Calculated properties

Formula & Space group & Case & Theory & Result \\
\hline
AgAlP2S6 & Fdd2 & interstitial H & r²SCAN with HSE06 band edges & ZPL energy for electron capture by the 0 charge state 1.83 eV; relaxation energy for electron capture in charge state 0 0.94 eV; average phonon energy for electron capture in charge state 0 41 meV; classical energy barrier to non-radiative electron capture by the defect in charge state 0 0.21 eV; vertical emission energy for radiative electron capture by the 0 state 0.89 eV; PL FWHM (300 K, electron capture, initial charge 0) 0.57 eV \\
In7GaP8 & F-43m, #216 & P_{i} & r²SCAN+rVV10 with HSE06 band edges & zero-phonon line energy E_ZPL for capture of a hole by the defect with charge 0 0.74 eV; lattice relaxation energy for hole capture by the 0 charge state 0.66 eV \\
ZrO2 & P4_2/nmc, #137 & Fe_{Zr} & HSE06 & zero-phonon line energy E_ZPL for capture of a hole by the defect with charge -2 3.41 eV; lattice relaxation energy for hole capture by the -2 charge state 1.11 eV; average phonon energy for hole capture in charge state -2 64 meV; lower bound on the HR factor for hole capture at charge -2 17.4; classical energy barrier for hole capture by multiphonon emission at charge -2 1.19 eV; Eem (radiative h⁺ capture, initial charge -2) 2.30 eV \\
BaAl2Te4 & P4/nbm, #125 & Ni_{Al}, 2c position, (x, y, z) = (0.75, 0.25, 0) & r²SCAN+rVV10 with HSE06 band edges & ZPL energy for electron capture by the 0 charge state 1.20 eV; relaxation energy for electron capture in charge state 0 0.34 eV; average phonon energy for electron capture in charge state 0 15 meV; lower bound on the Huang–Rhys factor S for electron capture in charge state 0 23.2; classical energy barrier to non-radiative electron capture by the defect in charge state 0 0.55 eV; vertical emission energy for radiative electron capture by the 0 state 0.86 eV \\